Simulation summary

## In3Se2S (#8), (100)-plane biaxial strain: +1%
LDA results
electron effective mass m*: 0.07 mₑ

## Na2GeO3 (sodium germanate) (#36), pressurized to 5 GPa
AM05 results
electron effective mass m*: 0.43 mₑ

## ZrO2 (zirconium dioxide) (#14), lattice fixed to that of TiO2
GGA-PBEsol results
electron effective mass m*: 0.90 mₑ

## NaSeH (#57)
RPBE results
electron effective mass m*: 0.30 mₑ

## La2O2Se (lanthanum oxyselenide) (#164), uniaxially strained by +2% along [0001]
TPSS results
remark: doubtful
electron effective mass m*: 0.88 mₑ

## Sr2HfPbO6 (Fm-3m)
mBJ results
electron effective mass m*: 0.43 mₑ

## Ta2O5 (tantala) (#65), (100) biaxial strain, ε_∥ = +1%, ε_⊥ = 0
PBE+rVV10L results
remark: doubtful
electron effective mass m*: 0.41 mₑ

## Sb2Se2Te, 2D sheet, +2.25% in-plane biaxial strain
revPBE+SOC results
electron effective mass m*: 0.10 mₑ

## AlBN2 (Pmm2), at 4 GPa
rev-vdW-DF2 results
electron effective mass m*: 0.45 mₑ

## Sc2O2S (scandium oxysulfide) (#194), uniaxially strained by +1% along [1-100]
GGA-PBEsol results
electron effective mass m*: 0.79 mₑ

## ordered Sn0.5Ge0.5C (#8), (001)-plane biaxial strain: +1%
optB88-vdW results
electron effective mass m*: 0.18 mₑ

## CaMgNH (#5)
r²SCAN results
electron effective mass m*: 1.33 mₑ

## ZnSnO2 (#99)
rev-vdW-DF2 results
electron effective mass m*: 0.34 mₑ

## SD-Li2PNO2, (010)-plane biaxial strain: +1%
r²SCAN results
electron effective mass m*: 0.58 mₑ

## ordered SrZr0.5Hf0.5O3 (#99)
GGA-PBE results
electron effective mass m*: 0.59 mₑ

## layered perovskite strontium orthotitanate, pressurized to 6 GPa
WC results
remark: doubtful
electron effective mass m*: 0.56 mₑ